DD-PBE0 on HSE06 geometries gives the Li-S pair (Li_Ga–S_O) in beta-gallium sesquioxide (charge -1, spin 1/2, on the Ga site with 4 O at a mean 1.84 Å and the O site with 3 Ga at a mean 1.91 Å, about Cs symmetry, nucleus: S with 2 Ga at 2.30 Å and 1 Li at 2.37 Å, part of the defect and with the most spin) (remark: this charge is never the stable one) a quadrupole coupling constant (QCC) eQV_zz/h for sulfur-33 of -36.7 MHz and a Voronoi atomic spin population ρ of 0.754 electrons.